Simulation summary

| Crystal | Symmetry | System | Functional | Remark | Result | observed |
|---|---|---|---|---|---|---|
| zirconium nitride chloride (ZrNCl) | - | I_Cl in a sheet, 1-in-8 replacement | PBEsol | - | lattice constant a 3.601 Å; height between the outermost atoms 6.638 Å; mean distance from the doped site to its 6 nearest neighbours 3.237 Å; change in area per atom 0.566 % | - |
| InAlO₃ | R32 | - | HSE06@PBE | - | calculated band gap 4.17 eV | - |
| LaYO₂I₂ | Imma | - | LDA | doubtful: it includes the strain energy of another functional's geometry | formation energy -3.16 eV/atom | - |
| tantalum phosphide (TaP) | I4₁md | (110) surface plane, 8.2 Å slab | PBEsol | - | work function 4.08 eV | - |
| FeCo₃S₈ | R-3 | Cl_S (next to 3 Co and 1 S), 1-in-16 replacement | PBE | - | density of states within about 0.4 eV of the Fermi level 0.481 states/eV per atom; spin polarisation near the Fermi level 41.32 %; net spin moment of the cell 4.935 μB; largest spin moment on one atom 0.839 μB | - |
| Sr₂NiTeO₆ | I4/m | Lu_Sr, 1-in-6 replacement | PBEsol | not the ground state | net spin moment of the cell 5.006 μB; largest spin moment on one atom 1.398 μB | - |
| Hf₂ZrCN₂ | P3m1 | Mo_Hf (next to 3 C and 3 N), 1-in-8 replacement | r2SCAN+SOC | - | density of states within about 0.4 eV of the Fermi level 0.268 states/eV per atom | - |
| zinc-blende SiGe | - | - | PBE | - | elastic Debye temperature 445.3 K | - |
| δ-Pd2Al3 | P-3m1 | neutral Pd vacancy, 30-atom cell, Al-rich | PBE | - | formation energy 0.70 eV | - |
| SrMg₂Bi₂ | P-3m1 | (11-20) surface plane, 9.6 Å slab | PBEsol | - | mean distance to the nearest neighbour 2.981 Å; distance between the film's outermost nuclei 7.549 Å; shortest distance between two atoms 2.877 Å | - |
| 1T-tin disulfide | - | neutral Liᵢ, 27-atom supercell, S-rich conditions | SevenNet-l3i5+D3(BJ) (machine-learned potential) | - | formation energy -2.15 eV | - |
| chalcopyrite copper indium sulfide | I-42d | (110) surface plane, 9.9 Å slab | HSE06 | - | electron affinity 4.22 eV | CuInS2 (chalcopyrite, I-42d): electron affinity 4.04 eV |
| Mg₂GeSiN₄ | P2₁ | neutral v_Ge, 32 atoms per supercell, pure elements as reference | PET-OMat-S (machine-learned potential) | - | formation energy 8.60 eV | - |
| AlInAsSb | Pmm2 | - | LDA | - | energy of mixing from In2AsSb and Al2AsSb in the P-4m2 structure 7.589 meV/atom | - |
| Ni₇Si₄ | P-6m2 | Pt_Ni (next to 3 Si), 1-in-21 replacement | LAK | - | density of states within about 0.4 eV of the Fermi level 0.478 states/eV per atom | - |
| W₂GeSi | P-6m2 | (11-20) surface plane, 9.4 Å slab | PBEsol | - | surface energy 2.38 J/m2 | - |
| Tl₃AsSe₂S | Cm | (010) surface plane, 4.8 Å slab | PBEsol | - | calculated band gap 1.75 eV | - |
| HgTaO₃ | Pm-3m | neutral v_O, 40 atoms/cell | PBE | - | mean outward shift of the defect site's first shell of neighbours 0.124 Å; largest shift of a host atom 0.462 Å | - |
| titanium aluminide (TiAl) | C2/m | (010) surface plane, 10.2 Å slab | PET-OMat-S (machine-learned potential) | - | surface energy 1.85 J/m2 | - |
| Ni₂AuSn | Cmcm | (001) surface plane, 4.3 Å slab | PBE | doubtful: it includes the strain energy of another functional's geometry | surface energy 0.87 J/m2 | - |
| β-nickel hydride | - | (001) surface plane, 7.3 Å slab | MACE-MPA-0 (machine-learned potential) | - | surface energy 2.46 J/m2 | - |
| Cs₂BrI | P4/mmm | (110) surface plane, 12.4 Å slab | MACE-MPA-0 (machine-learned potential) | - | surface energy 0.15 J/m2 | - |
| BiMoN3 | - | C substituting for N (1-fold site) in a sheet, 16.7% C | PBE | doubtful | density of states within about 0.4 eV of the Fermi level 0.638 states/eV per atom | - |
| MgPb | Pmma | (100) surface plane, 16.0 Å slab | LDA (VWN) | doubtful: it includes the strain energy of another functional's geometry | surface energy 0.49 J/m2 | - |
| wurtzite gallium arsenide | - | (10-10) surface plane, 13.7 Å slab | r2SCAN | - | electron affinity 3.87 eV | GaAs (F-43m): electron affinity 4.07 eV (p-type) |
| rock-salt tin selenide | Fm-3m | Au_Sn, 1-in-16 replacement | PBE | - | lattice constant a 6.062 Å; mean distance from the doped site to its 6 nearest neighbours 3.080 Å; change in volume per atom 1.423 % | - |
| PbZr₃O₈ | Cmmm | - | PBE | - | hole mass (harmonic mean over directions) 1.871 m_e | - |
| HfTa₂Si₆ | C222 | - | PBEsol | - | density of states within about 0.4 eV of the Fermi level 0.242 states/eV per atom | - |
| cristobalite-like germanium diselenide | I-42d | (110) surface plane, 10.2 Å slab | PBEsol | - | mean distance to the nearest neighbour 2.315 Å; distance between the film's outermost nuclei 9.912 Å; shortest distance between two atoms 2.166 Å | - |
| RhCo | P-6m2 | (11-20) surface plane, 7.9 Å slab | r2SCAN | - | work function 4.42 eV | - |
| BaAl₄ | I4/mmm | neutral v_Al (4-fold site), 25 atoms/cell | PBEsol | - | density of states within about 0.4 eV of the Fermi level 0.333 states/eV per atom | - |
| InGaSSe | R3m | 2D slab, layer count 2 | PBE0@PBE | doubtful | electron affinity 4.08 eV | - |